r2SCAN meta-GGA run on Sc2Co3Cu (space group R-3m) finished: compression modulus = 129 GPa
r²SCAN+rVV10 run on C4H8N2O2S (space group P-1) finished: compression modulus = 14 GPa
r2SCAN meta-GGA run on V2Pd9Sb (space group P4/mmm) finished: compression modulus = 172 GPa
r2SCAN meta-GGA run on Co3Ge (space group Fm-3m) finished: compression modulus = 199 GPa
r2SCAN meta-GGA run on ordered Hf0.5Zr1.5BiP (space group P3m1) finished: compression modulus = 114 GPa
r2SCAN meta-GGA run on ordered MnGa0.5Al0.5 (space group P4/mmm) finished: compression modulus = 101 GPa
r2SCAN meta-GGA run on TaNb4Mn5 (space group P4/mmm) finished: compression modulus = 236 GPa
r2SCAN meta-GGA run on MnRh2Te2Se2 (space group C2/m) finished: compression modulus = 68 GPa
r2SCAN meta-GGA run on Y4Mg3 (space group I4/mmm) finished: compression modulus = 42 GPa
r2SCAN meta-GGA run on TbRuB2 (space group Pnma) finished: compression modulus = 193 GPa
r2SCAN meta-GGA run on Mg4Rh3Ag (space group I4/mmm) finished: compression modulus = 112 GPa
r2SCAN meta-GGA run on SrPdSn2 (space group R-3m) finished: compression modulus = 56 GPa
r2SCAN meta-GGA run on Ti8N5 (space group P-4m2) finished: compression modulus = 220 GPa
r2SCAN meta-GGA run on Zr2NbGe6 (space group C222) finished: compression modulus = 131 GPa
r2SCAN meta-GGA run on Sc4SnCBi (space group Cmcm) finished: compression modulus = 80 GPa
r2SCAN meta-GGA run on FeCo5Al6 (space group Cmmm) finished: compression modulus = 197 GPa